Computed values

Q: What does DD-r2SCAN give for indium at the hafnium position complexed with niobium at the hafnium position (In$_{Hf}$–Nb$_{Hf}$) in m-hafnia (overall spin moment 1 μB when the defect charge is -1, 2 μB when it is -2, metastable arrangement when it is -1) (remark: the pair isn't bound at some charges; the host also self-traps holes; such values missed their lab check)?
A: The emission bandwidth at 0 K for hole capture by a center of charge -2 is 0.56 eV.

Task: estimate the DD-r2SCAN result for zinc at the aluminum position complexed with a nitrogen vacancy (Zn$_{Al}$–V$_{N}$) in 2H-aluminum nitride (μ$_{tot}$(q = -1) = 1 μB, μ$_{tot}$(q = -2) = 0 μB) (remark: a lower electronic state was found; such values missed their lab check).
Answer: emission bandwidth at 0 K for hole capture by a center of charge -2 0.53 eV

Task: estimate the DFT (r2SCAN) result for germanium at the silicon position complexed with a silicon vacancy (Ge$_{Si}$–V$_{Si}$) in 4H-silicon carbide (at two h-type Si lattice sites, spin moment 2 μB in the 0 charge state and 3 μB in the -1 charge state, the 0 state being metastable rather than the lowest-energy form) (remark: the same atoms are lower as another defect; may be a broken-symmetry spin state; the pair isn't bound at some charges; such values missed their lab check).
Answer: emission linewidth at 0 K for electron capture by the 0 charge state 0.31 eV and emission bandwidth at 0 K for hole capture by a center of charge -1 0.31 eV

Task: estimate the DD-r2SCAN result for carbon at the silicon position complexed with a nitrogen vacancy (C$_{Si}$–V$_{N}$) in beta-silicon nitride (N site surrounded by 3 Si atoms averaging 1.74 Å away, m$_{tot}$(q = 0) = 1 μB, m$_{tot}$(q = -1) = 0 μB, q = 0 not in its ground-state configuration) (remark: such values missed their lab check).
Answer: emission linewidth at 0 K for electron capture by the 0 charge state 0.63 eV and emission bandwidth at 0 K for hole capture by a center of charge -1 0.77 eV